the reaction Si2Cl6* → 2 SiCl3* on Ni/Si-terminated NiSi(111) precovered with 1.9 Me-amd per nm², 1.54 nm² cell, Me-amd: N,N'-dimethylacetamidinate
functional: optB88-vdW//rev-vdW-DF2
remark: the same calculation in rev-vdW-DF2 missed its lab check on clean surfaces' barriers; the search may have missed a lower arrangement of the layer; only an estimate, as no saddle converged; the clean surface's cell may differ in width; the clean surface's value is doubtful
energy of the transition state less that on the clean surface, both relative to the gas: -0.31 eV

reaction N₂H₄* → NH₂NH* + H* on Ru(0001) precovered with 1.3 DMBD per nm², 1.59 nm² cell, dmbd: 2,3-dimethylbutadiene
functional: optB88-vdW//rev-vdW-DF2
remark: the same calculation in rev-vdW-DF2 missed its lab check on clean surfaces' barriers; the clean surface's cell may differ in width
energy of the transition state less that on the clean surface, both relative to the gas: 0.32 eV

the reaction H2* → 2 H* on Ir(211) precovered with 1.8 CH2CHCH2 per nm², 1.09 nm² cell
functional: optB88-vdW//rev-vdW-DF2
remark: the same calculation in rev-vdW-DF2 missed its lab check on clean surfaces' barriers; the saddle is mainly another motion than the bond's breaking; the clean surface's value is doubtful
energy of the transition state less that on the clean surface, both relative to the gas: 0.07 eV

cleavage of adsorbed CH₃ to adsorbed CH₂ plus adsorbed H on Co/Si-terminated CoSi(100) precovered to 6.8 CH₃ per nm², simulation cell of 1.17 nm² in the surface plane
functional: rev-vdW-DF2
remark: this method missed its lab check on clean surfaces' barriers
energy of the transition state less that on the clean surface, both relative to the gas: 0.70 eV

the reaction Si3H8* → SiH3SiH2SiH2* + H* on Ru/Si-terminated CsCl-type RuSi(110) precovered with 12.3 F per nm², 0.97 nm² cell
functional: RPBE//rev-vdW-DF2
remark: the layer has a lower arrangement that the search missed; the surface itself rearranges; counts from the reactant's rearranged layer; may include a further rebuilding of the surface; the clean surface was searched harder than the layer; the top lies below the separated reactants or products
energy of the transition state less that on the clean surface, both relative to the gas: 2.15 eV

SiHCl₃(ads) → SiHCl₂(ads) + Cl(ads) on TiSi₂(111) (C54 phase, Si termination, I precoverage 5.9 nm⁻²), simulation cell of 1.36 nm² in the surface plane
functional: r2SCAN+rVV10//rev-vdW-DF2
remark: the same calculation in rev-vdW-DF2 missed its lab check on clean surfaces' barriers; the layer has a lower arrangement that the search missed; the surface itself rearranges; only an estimate, as no saddle converged; it binds differently on the clean surface
energy of the transition state less that on the clean surface, both relative to the gas: 1.18 eV

reaction RuCp2* + H* → Ru(Cp)* + CpH* on Al-terminated RuAl(100) precovered with 16.1 H per nm², simulation cell of 1.61 nm² in the surface plane
functional: r2SCAN+rVV10//rev-vdW-DF2
remark: the same calculation in rev-vdW-DF2 missed its lab check on clean surfaces' barriers; the clean surface's value is doubtful; DFT didn't follow the whole path; it binds differently on the clean surface; the clean surface's cell may differ in width
energy of the transition state less that on the clean surface, both relative to the gas: -1.37 eV

the reaction Cu(hfac)(vtms)* → Cu(CF3C(O)CC(CF3)O)(vtms)* + H* on Al-terminated θ-CuAl2(001) precovered with 21.9 Cu per nm², 1.83 nm² cell, hfac: hexafluoroacetylacetonate, vtms: vinyltrimethylsilane, SiC5H12
functional: optB88-vdW//rev-vdW-DF2
remark: the same calculation in rev-vdW-DF2 missed its lab check on clean surfaces' barriers; the surface itself rearranges; counts from the reactant's rearranged layer; the top may be too high, as its layer is in a higher form than the reactant's; the layer is metastable; the clean surface was searched harder than the layer; it binds differently on the clean surface
energy of the transition state less that on the clean surface, both relative to the gas: 1.52 eV

reaction MoCp(CO)2* → Mo(CO)2* + (Cp)* on Mo(110) precovered with 11.4 O per nm², simulation cell of 1.75 nm² in the surface plane
functional: rev-vdW-DF2
remark: this method missed its lab check on clean surfaces' barriers; the layer has a lower arrangement that the search missed; the barrier may be far too high, as the path may not begin at the reactant's lowest pose; the surface itself rearranges; the layer rearranges into a higher form than its reference, and a lower one may exist; the saddle is mainly another motion than the bond's breaking; the clean surface's cell may differ in width
energy of the transition state less that on the clean surface, both relative to the gas: 3.20 eV

SiCl₃–H bond-breaking step SiHCl₃* → SiCl₃* + H* on Ni-terminated δ-Ni₂Si(100) (b < a < c) with 13.4 Si nm⁻² preadsorbed, simulation cell of 1.05 nm² in the surface plane
functional: RPBE//rev-vdW-DF2
remark: the surface itself rearranges; it binds differently on the clean surface
energy of the transition state less that on the clean surface, both relative to the gas: 1.41 eV

reaction TaBr₅* → TaBr₄* + Br* on Si-terminated TaSi₂(10-12) precovered with 3.9 N(CH₃)₂ per nm², simulation cell of 1.53 nm² in the surface plane
functional: RPBE//rev-vdW-DF2
remark: the surface itself rearranges; it binds differently on the clean surface
energy of the transition state less that on the clean surface, both relative to the gas: 1.70 eV

the reaction AlH(CH3)2* → Al(CH3)2* + H* on Al/Sc-terminated Al3Sc(111) precovered with 4.3 N(CH3)2 per nm², 1.16 nm² cell
functional: rev-vdW-DF2
remark: this method missed its lab check on clean surfaces' barriers; it binds differently on the clean surface
energy of the transition state less that on the clean surface, both relative to the gas: 0.27 eV